ordered In₀.₅Ga₀.₅Se, 2D sheet, two layers, parallel, Se over Ga by r2SCAN+D3(BJ) (remark: doubtful) => electron affinity χ 4.11 eV